Computed values

formula & space group & system & method & remark & core-level P 2p binding-energy shift (relative to the perfect crystal) [eV] & initial-state part of the P 2p shift (relative to the perfect crystal) [eV] & final-state (screening) part of the P 2p shift (relative to the perfect crystal) [eV] \\
\hline
zinc-blende indium phosphide & F-43m & Ag at the In position, charge -2, atom: P with 1 Ag at 2.47 Å and 3 In at 2.52 Å, 2.5 Å from the defect & r2SCAN ΔSCF & such values missed their lab check, which had only other elements; one k-point can split like atoms by about 0.3 eV & -0.84 & -0.85 & 0.01 \\